Computed values

Task: estimate the PET-OMat-S (machine-learned potential) result for GaW3C2 in P6_3/mmc.
Answer: average volume per atom 12.6 Å³ per atom